DFT results

Within HISS, interstitial Pt in 4H-SiC (space group P63mc) (net spin 0 μB at charge +2 and 1 μB at charge +1) (remark: this method missed its lab check) is found to have an ε(+2/+1) − Ev of 0.91 eV and an Ec − ε(+2/+1) of 2.77 eV.
Within DD-RSH-CAM, P on O's site in β-Ga2O3 (space group C2/m) (on the 4i site with 3 Ga neighbours at a mean 1.87 Å) (remark: an unsure finite-size correction; the host's gap may be too wide; this method missed its lab check) is found to have an ε(+5/+1) − Ev of 3.13 eV and an Ec − ε(+5/+1) of 2.62 eV.
Within DFT-HSE06, a P substitutional on Mg (P_Mg) in rutile magnesium fluoride (remark: the host's gap may be too narrow) is found to have an ε(+3/+1) − Ev of 3.78 eV, an Ec − ε(+3/+1) of 5.69 eV, an ε(+1/0) − Ev of 6.38 eV, an Ec − ε(+1/0) of 3.08 eV, an ε(0/-1) − Ev of 7.37 eV and an Ec − ε(0/-1) of 2.10 eV.
Cu on Ti's site in rhombohedral BaTiO3 (space group R3m) was studied in DFT-HSE06 (remark: less sure for a partly filled d or f shell; the host's gap is unsure; this method missed its lab check), where its ε(-1/-2) − Ev equals 1.01 eV, its Ec − ε(-1/-2) equals 3.28 eV, its ε(-2/-3) − Ev equals 3.11 eV and its Ec − ε(-2/-3) equals 1.18 eV.
Within rev-vdW-DF2, free-standing ML β-ZrNCl containing one Zr_Cl point defect (remark: a shallow level, mostly set by the cell's size; depends on the cell's size; such values missed their lab check) is found to have an ε(+1/0) − Ev of 1.49 eV, an Ec − ε(+1/0) of 0.42 eV and an absolute (+1/0) transition level (vacuum level = 0) of -5.39 eV.
A F substitutional on O (F_O) in alpha-quartz silicon dioxide (space group P3221) (net spin moment: 1 μB for charge 0, 0 μB for charge -1, metastable defect configuration for charge 0) was studied in DD-r²SCAN (remark: one charge is never the lowest (negative U); it has rearranged away from the named sites), where its ε(0/-1) − Ev equals 6.62 eV and its Ec − ε(0/-1) equals 3.96 eV.
A P substitutional on O (P_O) in ordered Hf0.5Zr0.5O2 (space group Cmmm) (occupying the 4g lattice site, which has 1 hafnium and 2 zirconium nearest neighbours at 2.10 Å on average) was studied in G0W0 from r²SCAN + r²SCAN relaxation energies (remark: an unsure finite-size correction; the host's gap may be too narrow; not converged with the cell's size; not checked against measurements), where its ε(+5/+3) − Ev equals 3.19 eV.
Within DFT-HSE06, a vacancy–Mg defect pair (V_N–Mg_Si) in beta-silicon nitride (on N bonded to 3 Si at 1.73 Å on average, magnetization 1 μB per cell at charge 0 and 0 μB per cell at charge -1) (remark: one charge is never the lowest (negative U)) is found to have an ε(0/-1) − Ev of 0.96 eV and an Ec − ε(0/-1) of 4.81 eV.
Within r²SCAN+rVV10 + spin-orbit coupling, substitutional defect (OH)_N in an unsupported h-BN monolayer (remark: such values missed their lab check) is found to have an ε(+2/0) − Ev of -0.66 eV and an absolute (+2/0) transition level (vacuum level = 0) of -6.70 eV.
A Nb interstitial defect (Nb_i) in diamond cubic silicon (space group Fd-3m) (ground-state configuration in each charge state) was studied in DFT-r2SCAN (remark: the spin is unsure), where its ε(+1/0) − Ev equals 0.32 eV, its pressure derivative of the (+1/0) level position above the valence-band maximum equals -15 meV/GPa and its pressure coefficient of the (+1/0) transition level relative to the conduction band, as depth below the CBM equals -2 meV/GPa. As measured, Si (Fd-3m) has a defect level above the valence band of 0.62 eV (for Nb, donor, interstitial).
interstitial La in amorphous AlN (ground-state site in each structural model, averaged over models) was studied in r²SCAN+rVV10 on r²SCAN geometries (remark: not checked against measurements; a learned potential made the glass), where its ε(+3/+1) − Ev equals 1.13 eV.
Within DD-RSH-CAM, an Ir substitutional on Mo (Ir_Mo) in 2H-molybdenum(IV) sulfide (remark: spin-orbit coupling matters here, and is left out; less sure for a partly filled d or f shell) is found to have an ε(+1/0) − Ev of 0.46 eV, an Ec − ε(+1/0) of 1.01 eV, an ε(0/-1) − Ev of 0.79 eV and an Ec − ε(0/-1) of 0.67 eV.
Interstitial F in zinc-blende SiGe (space group F-43m) (an ordered alloy, net spin 0 μB at charge +1 and 1 μB at charge 0) was studied in DFT-r2SCAN (remark: the same atoms are lower as another defect; one charge is never the lowest (negative U); this method missed its lab check), where its ε(+1/0) − Ev equals 0.58 eV and its Ec − ε(+1/0) equals 0.19 eV.
Within DD-r²SCAN, a C interstitial defect (C_i) in monoclinic zirconium oxide (space group P21/c) (ground-state configuration in each charge state) (remark: not checked against measurements) is found to have an ε(+4/+2) − Ev of 2.72 eV, a pressure derivative of the (+4/+2) level position above the valence-band maximum of -40 meV/GPa and a pressure coefficient of the (+4/+2) transition level relative to the conduction band, as depth below the CBM of 42 meV/GPa.
A N substitutional on O (N_O) in hexagonal lanthanum(III) oxide (space group P-3m1) (Wyckoff 1a site, coordinated by 6 La and 6 O, mean neighbour distance 2.94 Å) was studied in DD-RSH-CAM (remark: r2SCAN misplaces the host's 4f levels; the host's gap may be too wide; this method missed its lab check), where its ε(+3/+2) − Ev equals 2.46 eV, its Ec − ε(+3/+2) equals 3.83 eV, its ε(0/-1) − Ev equals 3.16 eV and its Ec − ε(0/-1) equals 3.12 eV.
A Re substitutional on Hf (Re_Hf) in m-hafnium dioxide (ground-state configuration in each charge state) was studied in DD-r²SCAN (remark: not checked against measurements), where its ε(0/-1) − Ev equals 5.19 eV, its pressure derivative of the (0/-1) level position above the valence-band maximum equals 19 meV/GPa and its pressure coefficient of the (0/-1) transition level relative to the conduction band, as depth below the CBM equals -11 meV/GPa.
Within r²SCAN+rVV10 + spin-orbit coupling, Pd_Mo point defect in suspended monolayer 2H-MoTe2 (remark: such values missed their lab check) is found to have an ε(+2/+1) − Ev of -0.54 eV, an Ec − ε(+2/+1) of 1.58 eV, an absolute (+2/+1) transition level (vacuum level = 0) of -5.49 eV, an ε(+1/0) − Ev of 0.14 eV, an Ec − ε(+1/0) of 0.90 eV and an absolute (+1/0) transition level (vacuum level = 0) of -4.80 eV.
Si on Ga's site next to interstitial O in InGaZnO4 (space group P2/m) (with its cations ordered, in its lowest form at each charge) was studied in DD-r²SCAN (remark: not checked against measurements), where its ε(+1/-1) − Ev equals 2.61 eV, its pressure derivative of the (+1/-1) level position above the valence-band maximum equals -11 meV/GPa and its pressure coefficient of the (+1/-1) transition level relative to the conduction band, as depth below the CBM equals 34 meV/GPa.
an interstitial Ru atom in Si-rich hydrogenated amorphous silicon nitride (a-SiN:H) containing 13 at.% H (ground-state site in each structural model, averaged over models) was studied in DD-PBE0 on r²SCAN geometries (remark: not checked against measurements; the glass is a bond-switching model), where its ε(+2/+1) − Ev equals 0.88 eV, its ε(+1/0) − Ev equals 0.98 eV and its ε(0/-1) − Ev equals 3.20 eV.
Within r²SCAN with HSE06 band edges + a hydrogenic model with r²SCAN's band mass, a vanadium substitutional on In in w-indium(III) nitride (remark: an unsure finite-size correction; less sure for a partly filled d or f shell; this method missed its lab check) is found to have an ε(+2/+1) − Ev of 0.66 eV, an Ec − ε(+2/+1) of 0.02 eV, an ε(+1/0) − Ev of 0.67 eV and an Ec − ε(+1/0) of 0.01 eV.
A Mg interstitial defect (Mg_i) in rutile stannic oxide (space group P42/mnm) was studied in HSE06 + a hydrogenic model with r²SCAN's band mass (remark: a lower state may be missing; the host's gap may be too narrow; this method missed its lab check), where its ε(+2/+1) − Ev equals 2.76 eV, its Ec − ε(+2/+1) equals 0.10 eV, its ε(+1/0) − Ev equals 2.84 eV and its Ec − ε(+1/0) equals 0.03 eV.
an In-atom interstitial in amorphous SiCN:H film material with hydrogen concentration of 39 at.% (ground-state site in each structural model, averaged over models) was studied in r²SCAN+rVV10 on r²SCAN geometries (remark: not checked against measurements; the glass is a bond-switching model; charge or spin leaves the guest in some cells; inside a band), where its ε(+3/+2) − Ev equals -0.64 eV and its ε(+2/+1) − Ev equals -0.54 eV.
Within r²SCAN with HSE06 band edges, a Mo substitutional on Sc (Mo_Sc) in ordered Sc0.125Al0.875N (space group Cm) (alloy with an ordered atomic arrangement) (remark: less sure for a partly filled d or f shell; an unsure finite-size correction; the host's gap may be too narrow) is found to have an ε(+3/+2) − Ev of 1.52 eV and an Ec − ε(+3/+2) of 3.83 eV.
Within r²SCAN+rVV10, Re_Mo–H_ad complex in free-standing monolayer 2H-MoSe2 (remark: the same atoms are lower as another defect; such values missed their lab check) is found to have an ε(+2/+1) − Ev of -0.07 eV, an Ec − ε(+2/+1) of 1.64 eV, an absolute (+2/+1) transition level (vacuum level = 0) of -5.65 eV, an ε(+1/0) − Ev of 0.38 eV, an Ec − ε(+1/0) of 1.19 eV and an absolute (+1/0) transition level (vacuum level = 0) of -5.20 eV.